compound, symmetry, case, functional, remark, largest spin moment on one atom [μB]
TiGeSi2O8, Immm, "neutral Si vacancy, 36-atom cell", r2SCAN meta-GGA, doubtful, 0.962
TiCrBr3Cl3, -, sheet, DFT (PBEsol), -, 2.868
manganese zinc selenide MnZn4Se5, "R3m, #160", -, DFT (PBE), -, 4.204
alpha-titanous chloride, "R-3, #148", "sheet, 1 layer", r2SCAN+D3(BJ), -, 0.880
calcite-type GaBO3, R-3c, "Mg substituting for Ga, 1 in 8", DFT (PBEsol), -, 0.051
ScAlO3 perovskite, Pnma, "As substituting for O (site 1 of 2), 4.17% As", DFT (PBE), -, 0.302
nickel hafnium titanium oxide Ni2HfTiO6, "R3, #146", "substitutional Sb impurity at the Ni site (site 2 of 2), 1 in 8", DFT (PBE), -, 1.513
Cd5HgS6, P3m1, "neutral Cd vacancy (site 4 of 5), 36-atom cell", PBE+D3(BJ), -, 0.000
zirconium(IV) molybdate, -, "substitutional Nb impurity at the Mo site in a sheet, 16.7% Nb", DFT (PBEsol), "doubtful: the cells may differ in a second way, such as a distortion that only some of them made, so their differences needn't come from the stated change", 0.335
Eu-Mg-Bi compound EuMg2Bi2, "P-3m1, #164", "(0001) surface plane, 7.6 Å film", r2SCAN+D4, -, 6.590
aluminum gallium oxide AlGaO3, "P-1, #2", "substitutional Pb impurity at the Al site, 1 in 6", r2SCAN meta-GGA, -, 0.184
spherocobaltite (cobaltous carbonate), -, -, DFT (PBE), -, 2.576
vanadium tin oxide VSnO4, "Cmmm, #65", "(100) surface plane, 6.5 Å film", vdW-DF-C09, -, 1.014
indium gallium aluminum phosphide InGa3AlP5, "R3m, #160", "neutral Ga vacancy defect (site 1 of 3), 40-atom cell", DFT (PBEsol), -, 0.202
manganese monoselenide, "C2/m, #12", under +2% of biaxial strain in the (11-20) plane, HSE06 hybrid DFT, -, 4.421
Ge3Si3N8, Pm, "neutral Si vacancy (site 2 of 3), 42-atom cell", DFT (PBE), -, 0.640